Calculated properties

Task: estimate the HSE06 result for Li5SbS (R3m).
Answer: theoretical electronic band gap 1.32 eV

Task: estimate the r2SCAN result for Pt2AuGa4Al2 (P-3m1).
Answer: formation energy per atom -0.62 eV atom⁻¹